Simulation summary

| Compound | System | Functional | Remark | Δns in the atomic sphere relative to the same atom without the defect |
|---|---|---|---|---|
| amorphous InGaZnO4 of low density (5.53 g/cm³) | Ga atom (with a share of the trapped electrons; neighbours O at 1.84, 1.85 and 1.89 Å; nearest metal Zn at 2.57 Å; 1.68 Å from the defect) at an O vacancy (charge 0; the missing O was bonded to 1 In, 1 Ga and 1 Zn; nearest metals Zn at 1.4 Å, Ga at 1.7 Å, In at 1.9 Å, Zn at 2.8 Å and Zn at 3.4 Å) | r2SCAN meta-GGA | a learned potential made the glass | 0.06 |